Calculated properties

crystal; space group; system; theory; remark; result
Cu11Al(10-10) surface; P-62m, hexagonal; film thickness 7.6 Å; BEEF-vdW; doubtful; density of states N(E) averaged over approximately EF ± 0.2 eV 0.386 states/eV per atom
WZnAl2(1 0 0) surface; I-4m2, tetragonal; film thickness 9.2 Å; HSEsol; -; density of states N(E) averaged over approximately EF ± 0.2 eV 0.235 states/eV per atom
MnCo; P-3m1, trigonal; -; HSE06; -; "density of states N(E) averaged over approximately EF ± 0.2 eV 0.625 states/eV per atom; avg. Fermi velocity vF 4.619 10⁵ m/s"
BaGa2Al4; Cmmm, orthorhombic; -; PBEsol; doubtful; density of states N(E) averaged over approximately EF ± 0.2 eV 0.337 states/eV per atom
Ca3Ag2(1 0 0) surface; P4/mbm, tetragonal; film thickness 4.0 Å; PBEsol; doubtful; density of states N(E) averaged over approximately EF ± 0.2 eV 0.924 states/eV per atom
Ru4PdSi5(1 1 0) surface; P4/mmm, tetragonal; film thickness 6.2 Å; HISS; -; density of states N(E) averaged over approximately EF ± 0.2 eV 0.284 states/eV per atom
ordered PdGe0.5Si0.5; P4mm, tetragonal; -; HSE06; -; "density of states N(E) averaged over approximately EF ± 0.2 eV 0.202 states/eV per atom; avg. Fermi velocity vF 8.876 10⁵ m/s"
Fr2WOCl5; I4mm, tetragonal; -; PBEsol; -; "density of states N(E) averaged over approximately EF ± 0.2 eV 0.483 states/eV per atom; shear modulus (VRH average) 5.68 GPa; Hill-averaged Young's modulus 14.59 GPa; elastic tensor component C11 17.39 GPa; elastic tensor component C12 6.39 GPa; elastic tensor component C13 8.67 GPa"